First-principles data

Q: What does r²SCAN molecular dynamics give for the recoil ejection of SiF from the surface of chlorine-terminated silicon (100)-(2×1) with singly capped dimer atoms and 3.4 × 10¹⁴ cm⁻² of fluorine in place of chlorine (single trajectory, recoil energy 8.091 eV, whole SiF group kicked along the outward surface normal, 3 Si–Si bonds to the surface, group's Si atom 1.93 Å below the topmost atom, 1.18 nm² cell, 0 K)?
A: The rise of the SiF (at 9.19 fs) is 0.52 Å, the rise of the SiF (at 19.33 fs) is 1.02 Å, the rise of the SiF (at 31.72 fs) is 1.51 Å, the rise of the SiF (at 47.55 fs) is 2.01 Å, the rise of the SiF (at 66.97 fs) is 2.55 Å and the rise of the SiF (at 85.9 fs) is 3.00 Å.